At the GGA-PBEsol level, PbSnCd2Se4 (R3m) (constrained to the PbSnZn2Se4 lattice) shows a computed VBM–CBM gap of 0.00 eV. According to r²SCAN, Ca2MoSeO8 (I-4) ([110]–[001] shear strain: +1.8%) has a computed VBM–CBM gap of 4.19 eV. According to DD-r2SCANH, LiSnCl3 (P1) has a computed VBM–CBM gap of 5.06 eV. According to HSE, PbO2 (Pnma) (remark: doubtful) has a computed VBM–CBM gap of 0.46 eV. Experimentally, PbO2 (β, P42/mnm) has an optical gap of 1.7 eV. At the r2SCAN+D3(BJ) level, Li2Bi2ZrO4Se2 (I4/mmm) shows a computed VBM–CBM gap of 2.01 eV. At the TASK level, Mg5S2SeTe2 (Cm) shows a computed VBM–CBM gap of 3.86 eV. At the HSE level, InAu2SnBi (C2/m) shows a computed VBM–CBM gap of 0.00 eV. At the HSE03 level, Y3ScGeBiSe2 (Pm) shows a computed VBM–CBM gap of 0.00 eV. According to DFT-LDA, CsAlSe3 (Cc) has a computed VBM–CBM gap of 1.69 eV. At the HSEsol level, CsHgTlCl6 (P312) (+1% uniaxial strain along [11-20]) shows a computed VBM–CBM gap of 3.29 eV. At the HSE level, Ba2Cu4Sn3Bi (P-4m2) (under biaxial strain of +1% in the (100) plane) shows a computed VBM–CBM gap of 0.00 eV. According to HSE, CaInAlSe4 (I-4) (under biaxial strain of -1% in the (100) plane) has a computed VBM–CBM gap of 3.28 eV. According to TASK, HgMg3S3Te (P3m1) has a computed VBM–CBM gap of 1.02 eV. At the evGW0@PBEsol level, PtS2 (R-3m) (at 2 gigapascals) shows a computed VBM–CBM gap of 1.92 eV. Experiment gives PtS2 (P-3m1) at ambient pressure a band gap of 0.95 eV. According to r²SCAN, Cd5Mg2STe6 (Cm) has a computed VBM–CBM gap of 1.47 eV. At the HSE level, SrCu2O2 (I41/amd) ((110) plane strained biaxially by +1.5%, remaining dimensions unchanged) shows a computed VBM–CBM gap of 3.27 eV. Experimentally, SrCu2O2 (I41/amd) has a band gap of 3.2 eV (p-type).